beta-CuCNS (space group R3m)
functional: DFT-PBEsol
theoretical largest gap near E<sub>F</sub>: 2.125 eV
theoretical energy separation between the highest filled and lowest empty states: 2.125 eV
experimental value: optical gap 3.6 eV (β, p-type, absorption edge at 345 nm, diffuse reflectance)

BaNiO3 (space group P63mc), (11-20) surface, 5.6 Å film
functional: PET-OMat-S (machine-learned potential)
surface energy γ: 0.85 J/m²

NbV4W5 (space group P4/mmm), (110) surface, 4.4 Å film
functional: DFT-PBEsol
surface energy γ: 3.16 J/m²

NbWMo<sub>6</sub> (space group P4/mmm), Bi dopant on a W site, 1 out of 4
functional: HISS
N(E) within ~0.4 eV of E<sub>F</sub>: 0.391 states/eV per atom

ScRuGa (space group P-62m), neutral Ga-on-Sc antisite, 27-atom cell, from the pure elements
functional: PET-OMAD-S (machine-learned potential)
E<sub>f</sub>: 1.46 eV

La<sub>2</sub>RuPd(110) surface (space group Fm-3m), 12.6-Å-thick slab
functional: DFT (r2SCAN)
N(E) within ~0.2 eV of E<sub>F</sub>: 0.694 states/eV per atom

SnHg3S4 (space group I-42m), In substituting for Sn, 1 in 4
functional: DFT (LDA)
energy of substitution: -0.72 eV

Pt4In (space group Imma), (001) surface, 20.8 Å film
functional: rev-vdW-DF2
remark: doubtful: it includes the strain energy of another functional's geometry
surface energy γ: 2.00 J/m²

CaTi<sub>2</sub>In<sub>4</sub> (space group I4/mmm)
functional: PET-OMat-S (machine-learned potential)
elastic stiffness c44: 33.53 GPa
frequency of the highest optical mode at Γ in the computed cell: 205.6 cm⁻¹
Poisson's ratio ν<sub>H</sub> in the Hill approximation: 0.283
polycrystalline longitudinal elastic wave velocity v<sub>l</sub>: 4.023 km s⁻¹
polycrystalline shear wave velocity: 2.214 km s⁻¹
Debye temperature derived from elastic moduli: 260.2 K

Mg<sub>3</sub>RhCu<sub>2</sub>In<sub>3</sub>, thin film exposing the (10-10) face, thickness ≈ 13 Å, indices referred to the ordered cell, Cd substituted for the outermost In
functional: DFT-PBEsol
mean distance to the closest neighbouring atom: 2.682 Å
thickness excluding van der Waals radii: 11.43 Å
substituent–host NN distance in the slab: 2.669 Å

Al<sub>8</sub>P<sub>7</sub>As (space group Amm2), Ga dopant on an Al site (site 6 of 6), 1 out of 16
functional: r2SCAN+rVV10
energy of substitution: 0.46 eV

InAlSe<sub>2</sub>(001) surface (space group C2/c), 12.3-Å-thick slab
functional: DFT (LDA)
electron affinity χ: 4.08 eV